First-principles data

[PET-OMAD-S (machine-learned potential)] Hg3STe2 (P63mc): Voigt–Reuss–Hill shear modulus = 11.89 GPa, E_Hill = 32.70 GPa, elastic stiffness coefficient c11 = 59.33 GPa, elastic stiffness coefficient c12 = 38.30 GPa, elastic stiffness coefficient c13 = 31.44 GPa, elastic stiffness coefficient c33 = 73.60 GPa